Formula; Case; Functional; Remark; Adsorption energy (negative if bound) [eV]
thiophene adsorbed on amorphous SiO2 with 4.1 OH per nm²; molecularly adsorbed at 0.69 per nm²; HSE06-D3//r2SCAN+rVV10; "the same calculation in r2SCAN+rVV10 missed its lab check; one small patch, and a learned potential made the glass; the surface is metastable, as it has a lower form"; -0.78